First-principles data

Formula  Space group  Functional  Result
Ba1 Cu3 O12 Rh4  Im-3, #204  r2SCAN+U  average net Bader charge per Ba atom 1.55 e; average net Bader charge per Cu atom 1.22 e; average net Bader charge per Rh atom 1.61 e; average net Bader charge per O atom -0.97 e
Rh4 Sc3 Ti1  P4/mmm, #123  r²SCAN  average net Bader charge per Sc atom 1.57 e; average net Bader charge per Ti atom 1.50 e; average net Bader charge per Rh atom -1.55 e